{"formula": "α-cristobalite SiO2(101) with a single-silanol density of 4.9 nm⁻²", "case": "reaction O-Si(OEt)3* + N2H4 → O-Si(OEt)2(NHNH2)* + EtOH (co-reactant's ligand exchange; following O-H* + Si(OEt)4 → O-Si(OEt)3* + EtOH; the grafted Si is bonded to one O of the surface), lateral cell size 1.63 nm²", "xc": "transition-state theory on HSE06-D3(BJ)//r2SCAN+rVV10 with a CCSD(T) cluster correction", "remark": "r2SCAN+rVV10 missed its lab check on barriers; a higher saddle may lie on the way", "log10 of the rate constant of crossing the barrier in s⁻¹ (from the adsorbed state, 300 °C)": -1.3, "log10 of the rate constant of crossing the barrier in s⁻¹ (from the adsorbed state, 400 °C)": 0.6}